Computed values

We ran r2SCAN on Ta4ScC5 (R-3m) and found that its width of hyperbolic range is 0.00 eV and its mean interband ε2 from 800 to 2500 nm is 30.
We ran r2SCAN on GaCrV2 (Ama2) and found that its electrons per atom (filled shells, Ga 4p) is 2.7 and its band centre from the Fermi level (filled shells, Ga 4p) is -2.99 eV.
We ran r2SCAN+rVV10 on Bi2Y6AsTe3 (C2/m) and found that its formation energy is -1.49 eV/atom.
When MoTeSe (R3m) is calculated with r2SCAN+rVV10, the elastic constant (C11) is 155 GPa, the elastic constant (C12) is 37.7 GPa, the elastic constant (C13) is 14.4 GPa, the elastic constant (C33) is 43.8 GPa, the elastic constant (C44) is 16.8 GPa and the elastic constant (C14) is 3.8 GPa.